Computed values

r2SCAN shifted to the HSE06 gap + SOC predicts that YBiSiO<sub>5</sub> (space group Pbca, orthorhombic) has a refractive index at long wavelengths of 1.99, an electronic permittivity of 3.97, a refractive index at 589 nm of 2.04, a birefringence at long wavelengths of 0.014, a birefringence at 589 nm of 0.017 and a Abbe number of 30.
r2SCAN+U shifted to the HSE06 gap predicts that FeGe<sub>2</sub>O<sub>4</sub> (space group P4<sub>1</sub>22, tetragonal) has a refractive index at long wavelengths of 2.25, an electronic permittivity of 5.08, a refractive index at 589 nm of 2.40, a birefringence at long wavelengths of 0.055, a birefringence at 589 nm of 0.062 and an onset of direct absorption at 1 per μm of 2.97 eV.
r2SCAN shifted to the HSE06 gap predicts that Cu<sub>2</sub>B<sub>2</sub>SeS<sub>3</sub> (space group C2, monoclinic) has a refractive index at long wavelengths of 2.73, an electronic permittivity of 7.44, a refractive index at 589 nm of 2.89, a birefringence at long wavelengths of 0.073, a birefringence at 589 nm of 0.088 and an onset of direct absorption at 1 per μm of 3.20 eV.
r2SCAN+U shifted to the HSE06 gap gives Pb<sub>2</sub>CeMnO<sub>6</sub> (space group C2/m, monoclinic) a refractive index at long wavelengths of 2.58, an electronic permittivity of 6.65, a refractive index at 589 nm of 2.75, a birefringence at long wavelengths of 0.114, a birefringence at 589 nm of 0.145 and an onset of direct absorption at 1 per μm of 2.79 eV.
r2SCAN+U shifted to the HSE06 gap gives Mn<sub>3</sub>O<sub>4</sub>F<sub>2</sub> (space group P2<sub>1</sub>/c, monoclinic) a refractive index at long wavelengths of 2.61, an electronic permittivity of 6.80, a refractive index at 589 nm of 4.09, a birefringence at long wavelengths of 0.242, a birefringence at 589 nm of 2.592 and an onset of direct absorption at 1 per μm of 1.86 eV.
r2SCAN shifted to the HSE06 gap predicts that CuIn2F8 (space group C2/m) has a refractive index at long wavelengths of 1.50, an electronic permittivity of 2.24, a refractive index at 589 nm of 1.51, a birefringence at long wavelengths of 0.029, a birefringence at 589 nm of 0.030 and a Abbe number of 76.
r2SCAN+rVV10 shifted to the HSE06 gap predicts that (CH3NH3)2KRuBr6 (space group P-3m1) has a refractive index at long wavelengths of 1.87, an electronic permittivity of 3.49, a refractive index at 589 nm of 2.10, a birefringence at long wavelengths of 0.062, a birefringence at 589 nm of 0.330 and an onset of direct absorption at 1 per μm of 2.09 eV.
r2SCAN shifted to the HSE06 gap + SOC predicts that Cs<sub>2</sub>Cd<sub>2</sub>Po<sub>2</sub>S (space group C2/m, monoclinic) has a refractive index at long wavelengths of 2.56, an electronic permittivity of 6.55, a refractive index at 589 nm of 2.94, a birefringence at long wavelengths of 0.235, a birefringence at 589 nm of 0.476 and an onset of direct absorption at 1 per μm of 1.42 eV.
r2SCAN shifted to the HSE06 gap gives Li<sub>2</sub>Ga<sub>2</sub>GeS<sub>6</sub> (space group Fdd2, orthorhombic) a refractive index at long wavelengths of 2.19, an electronic permittivity of 4.79, a refractive index at 589 nm of 2.27, a birefringence at long wavelengths of 0.026, a birefringence at 589 nm of 0.029 and a Abbe number of 19.
r2SCAN+rVV10 shifted to the HSE06 gap predicts that C4H13NO6P2Zn (space group P-1) has a refractive index at long wavelengths of 1.59, an electronic permittivity of 2.53, a refractive index at 589 nm of 1.60, a birefringence at long wavelengths of 0.023, a birefringence at 589 nm of 0.023 and a Abbe number of 70.
r2SCAN shifted to the HSE06 gap predicts that BaCaP<sub>4</sub>O<sub>12</sub> (space group P2<sub>1</sub>/c, monoclinic) has a refractive index at long wavelengths of 1.58, an electronic permittivity of 2.51, a refractive index at 589 nm of 1.59, a birefringence at long wavelengths of 0.008, a birefringence at 589 nm of 0.008 and a Abbe number of 80.
r2SCAN shifted to the HSE06 gap predicts that TlAcUO<sub>6</sub> (space group P-31c, trigonal) has a refractive index at long wavelengths of 2.05, an electronic permittivity of 4.20, a refractive index at 589 nm of 2.11, a birefringence at long wavelengths of 0.083, a birefringence at 589 nm of 0.093 and a Abbe number of 23.
r2SCAN+rVV10 shifted to the HSE06 gap gives LaPuH<sub>2</sub>Cl<sub>4</sub> (space group P-6m2, hexagonal) a refractive index at long wavelengths of 1.86, an electronic permittivity of 3.47, a refractive index at 589 nm of 1.89, a birefringence at long wavelengths of 0.110, a birefringence at 589 nm of 0.121 and a Abbe number of 42.
r2SCAN+rVV10 shifted to the HSE06 gap predicts that C<sub>8</sub>H<sub>20</sub>N<sub>10</sub>Ni (space group P2<sub>1</sub>/c, monoclinic) has a refractive index at long wavelengths of 1.71, an electronic permittivity of 2.92, a refractive index at 589 nm of 1.73, a birefringence at long wavelengths of 0.114, a birefringence at 589 nm of 0.121 and a Abbe number of 40.
r2SCAN shifted to the HSE06 gap predicts that RbKPb<sub>2</sub>F<sub>6</sub> (space group Amm2, orthorhombic) has a refractive index at long wavelengths of 1.63, an electronic permittivity of 2.65, a refractive index at 589 nm of 1.66, a birefringence at long wavelengths of 0.016, a birefringence at 589 nm of 0.019 and a Abbe number of 30.
r2SCAN+rVV10 shifted to the HSE06 gap gives RbKAgBi (space group Amm2, orthorhombic) a refractive index at long wavelengths of 2.81, an electronic permittivity of 7.89, a refractive index at 589 nm of 4.29, a birefringence at long wavelengths of 0.576, a birefringence at 589 nm of 1.501 and an onset of direct absorption at 1 per μm of 1.80 eV.